Calculated properties

Compound, System, Method, Remark, Result
unmodified ZrO2(-111) in the monoclinic phase, "ordered monolayer of the thiol C4H10S (R-SH → RS* + H*, R = butyl, H* on a surface anion), grafting density 2.25 molecules/nm², 1 per simulation cell", rev-vdW-DF2, this kind of calculation missed its lab check; such changes were mostly too negative, "work function change upon coating (vacuum level shift, no band bending) -0.63 eV"
bare TiN(100), "ordered monolayer of the thiol C8H18S (R-SH → RS* + ½ H2, R = octyl), 3.2 molecules per nm², 2 per cell", BEEF-vdW on rev-vdW-DF2 geometries, this kind of calculation missed its lab check; such changes were mostly too negative, ΔΦ 1.09 eV